Cs2PtS2 in Immm was studied in PBEsol (remark: doubtful), where its CBM effective mass equals 0.96 m0.

Within HSE12, Al2Ga2ScN5 in R3m, no. 160 (+1% (0001) biaxial strain, out-of-plane dimension fixed) (remark: without LO-TO splitting) is found to have an ω_max(Γ) of 815 cm-1.

AlInScN3 in P3m1, no. 156 was studied in LAK, where its formation enthalpy equals -1.01 eV atom⁻¹.

LiCuGa2O4 in P-6m2 was studied in PBEsol+U, where its CBM effective mass equals 0.34 m0.